| compound | space group | functional | result | experiment |
|---|---|---|---|---|
| TiCu3 | Fm-3m | r2SCAN+rVV10 | density 7.94 g/cm³; cohesive energy 4.40 eV/atom; states at Fermi level 0.665 per eV per atom | - |
| orthorhombic OsSi2 (osmium disilicide) | Cmce | r2SCAN+rVV10 | density 9.70 g/cm³; energy above competing phases -106 meV/atom; cohesive energy 6.52 eV/atom | density 9.66 g/cm³ (orthorhombic, X-ray density, X-ray diffraction) |
| trigonal PtS2 (platinum(IV) sulfide) | P-3m1 | vdW-DF-cx | density 8.17 g/cm³; energy above competing phases -105 meV/atom | density 7.66 g/cm³ (hexagonal, powder) |
| orthorhombic Ga3ZnTi2 | Cmmm | DFT (r2SCAN) | density 6.76 g/cm³; energy above competing phases -4 meV/atom; cohesive energy 3.69 eV/atom; states at Fermi level 0.42 per eV per atom | - |
| monoclinic Nb2Sn3ZnO9 | Cm | DFT (r2SCAN) | density 5.78 g/cm³; energy above competing phases 88 meV/atom; cohesive energy 5.34 eV/atom | - |
| hexagonal Ti2SiN | P63/mmc | DFT (r2SCAN) | density 4.68 g/cm³; energy above competing phases 59 meV/atom; cohesive energy 6.02 eV/atom; states at Fermi level 0.32 per eV per atom | - |
| orthorhombic In5As3S3 | Pmm2 | r2SCAN+rVV10 | density 4.83 g/cm³; energy above competing phases 55 meV/atom; cohesive energy 3.37 eV/atom | - |
| LiAgV2O4F4 | P2/c | r2SCAN+rVV10 | density 4.42 g/cm³; energy above competing phases -32 meV/atom; cohesive energy 5.06 eV/atom | - |
| tetragonal Os2ThGe2 | I4/mmm | DFT (PBEsol) | density 13.97 g/cm³; energy above competing phases 39 meV/atom; states at Fermi level 0.60 per eV per atom | - |
| La4AsTe3 | Cmmm | DFT (r2SCAN) | density 6.34 g/cm³; energy above competing phases 3 meV/atom; cohesive energy 5.05 eV/atom; states at Fermi level 0.51 per eV per atom | - |
| monoclinic In5As3Se3 | Cm | DFT (r2SCAN) | density 5.30 g/cm³; energy above competing phases 14 meV/atom; cohesive energy 3.07 eV/atom | - |
| Ba6Mg7F26 | Immm | DFT (r2SCAN) | density 4.64 g/cm³; energy above competing phases 1 meV/atom; cohesive energy 5.21 eV/atom | - |
| Hg2Si2Sb3P | C2 | r2SCAN+rVV10 | density 6.48 g/cm³; energy above competing phases 134 meV/atom; cohesive energy 2.79 eV/atom | - |
| rhombohedral GeMoO2 | R-3m | r2SCAN+rVV10 | density 7.17 g/cm³; energy above competing phases 280 meV/atom; cohesive energy 5.28 eV/atom; states at Fermi level 0.31 per eV per atom | - |
| Hg3ZnSe4 | I-42m | DFT (r2SCAN) | density 7.38 g/cm³; energy above competing phases 11 meV/atom; cohesive energy 2.02 eV/atom; states at Fermi level 0.00 per eV per atom | - |
| delafossite CuSmO2 | - | DFT (r2SCAN) | density 6.20 g/cm³; energy above competing phases 35 meV/atom | - |
| monoclinic Hf2CsCl9 | P2/c | r2SCAN+rVV10 | density 3.95 g/cm³; energy above competing phases -3 meV/atom; cohesive energy 4.43 eV/atom | - |
| cubic STO | - | r2SCAN+rVV10 | density 5.15 g/cm³; energy above competing phases -52 meV/atom; cohesive energy 6.59 eV/atom | density 5.1 g/cm³ (cubic, 298 K) |
| tetragonal CdHg4Dy3 | P4/mmm | r2SCAN+rVV10 | density 12.30 g/cm³; energy above competing phases 76 meV/atom; states at Fermi level 0.59 per eV per atom | - |
| Pd2In | Pnma | DFT (r2SCAN) | density 10.97 g/cm³; energy above competing phases -10 meV/atom; cohesive energy 4.09 eV/atom; states at Fermi level 0.42 per eV per atom | - |
| monoclinic AlCuSeS | Cc | DFT (r2SCAN) | density 4.21 g/cm³; energy above competing phases 5 meV/atom; cohesive energy 4.10 eV/atom | - |
| o-holmium manganite | - | r2SCAN+U | density 7.93 g/cm³; energy above competing phases 13 meV/atom | - |
| rhombohedral BiLa6O12 | R-3 | DFT (r2SCAN) | density 6.51 g/cm³; energy above competing phases 36 meV/atom; cohesive energy 6.28 eV/atom; states at Fermi level 0.51 per eV per atom | - |
| stannite CdCu2GeTe4 | - | DFT (PBEsol) | density 6.11 g/cm³; energy above competing phases 17 meV/atom; states at Fermi level 0.04 per eV per atom | density 6.05 g/cm³ (tetragonal) |